First-principles data

Mo₂CrRuN₄(112̄0) slab (P3m1), t_film = 7.0 Å by LDA → average DOS within approximately ±0.2 eV of the Fermi level 0.615 states/eV per atom
Rh₂ZnIn₂(100) slab (P4/mbm), t_film = 9.8 Å by vdW-DF2 (remark: doubtful: it includes the strain energy of another functional's geometry) → specific surface energy 1.13 J/m2
ordered Ta₀.₇₅Nb₁.₂₅C (P3m1), Hf_Ta center (site 1 of 3), 1 out of 12 by r²SCAN+rVV10+SOC (remark: doubtful: it includes the strain energy of another functional's geometry) → substitutional energy -0.07 eV
Ti4WCo3 (P4/mmm), Zr substituting for Ti (next to 4 Co, 6 Ti and 4 W), 1 in 16 by r2SCAN → average DOS within approximately ±0.4 eV of the Fermi level 0.966 states/eV per atom
YZrGe, (100) film, about 8 Å thick (on the ordered crystal's own axes), with La for the outermost Y by WC → vacuum work function 2.41 eV
β-ZrSi, Cd_Zr center, Cd doping level: 25% by HSE06 → average DOS within approximately ±0.4 eV of the Fermi level 0.363 states/eV per atom
Mo₄C₃ (R3m), V_Mo× center (site 1 of 4), cell size N_atoms = 28 by r²SCAN+SOC → average DOS within approximately ±0.4 eV of the Fermi level 0.536 states/eV per atom
Ti₂Pt₂GaSb (I4̄2d) by PET-OMat-S+D3(BJ) (machine-learned potential) → elastic stiffness coefficient c44 69.56 GPa, VRH Poisson's ratio 0.331, longitudinal sound speed in the polycrystalline material 4.688 km s⁻¹, shear sound speed (polycrystalline) 2.357 km s⁻¹, Debye temperature Θ_D from the average sound velocity 297.9 K
Y₄InSe₃ (I4/mmm), P_Se center (site 2 of 2), 1 out of 15 by PBEsol → substitutional energy 0.35 eV
Zr5AlSn2 (C2/c), neutral Sn-on-Zr antisite (15-fold site), 32-atom cell, from the pure elements by PBEsol → formation energy E_f 0.78 eV
HfTiGe2O8 (Cm), N substituting for O (site 4 of 8), 1 in 24 by PBEsol → substitutional energy 4.66 eV
Ni₇Si (Fm3̄m), V_Si× center, cell size N_atoms = 32 by r2SCAN (remark: doubtful) → M_tot per cell 16.21 Bohr magnetons
corundum-type V₂O₃(101̄1) slab (R3̄c), t_film = 6.0 Å by r²SCAN+D3(BJ) → magnetic moment 0.80 Bohr magnetons per atom
skutterudite PrRu₄As₁₂, Mn_Ru center, 1 out of 8 by PBEsol+SOC → average DOS within approximately ±0.4 eV of the Fermi level 0.628 states/eV per atom, M_tot per cell 5.703 Bohr magnetons, maximum atom-resolved spin moment 2.120 Bohr magnetons, highest atom-resolved orbital moment m_L in absolute value 1.645 Bohr magnetons
BaMnP (P4/nmm) by PBEsol → average DOS within approximately ±0.4 eV of the Fermi level 0.783 states/eV per atom, spin polarisation near the Fermi level -24.68 %, maximum atom-resolved spin moment 1.512 Bohr magnetons
monoclinic WP₂, Cl_P center (6-fold site), 1 out of 24 by PBEsol → average DOS within approximately ±0.4 eV of the Fermi level 0.367 states/eV per atom
TaSnSe₄ (C2/m) by HSE06+D3(BJ) (remark: doubtful: it includes the strain energy of another functional's geometry) → formation energy from the elements -0.60 eV/atom
V₂Ru(112̄0) slab (P3̄m1), t_film = 8.4 Å by r2SCAN → specific surface energy 3.02 J/m2
Sr₂MgS₃ (P3̄m1) by r2SCAN → hole conductivity effective mass (directional harmonic mean) 0.557 m₀
LiAlCu₆ (P4/mmm) by SevenNet-l3i5 (machine-learned potential) → mixing energy relative to LiCu₃ and AlCu₃ in the Pm3̄m structure -6.821 meV per atom
W₆CoRh₅ (P1) by r2SCAN → average DOS within approximately ±0.4 eV of the Fermi level 0.746 states/eV per atom
Cu₄Si₂Te₃Se₃ (P1) by PET-OMAD-S (machine-learned potential) → volume 22.8 Å³/atom
Sb₃Te₂S (P3̄m1) by SCAN+rVV10 → calculated gap between the highest occupied and lowest unoccupied levels 0.000 eV
Ru₅Co₂ (R3̄m) by r2SCAN → magnetic moment 0.59 Bohr magnetons per atom